SOGGA predicts that a tungsten dopant on a titanium site in tetragonal Hf₂TiInN [P4/mmm, no. 123] (on 1 of 6 sublattice sites) has a calculated energy gap between occupied and unoccupied states of 0.000 eV.

hybrid DFT (HSE06) predicts that monoclinic Ga₇AlN₅P₃ [Pm, no. 6] has a calculated energy gap between occupied and unoccupied states of 0.191 eV.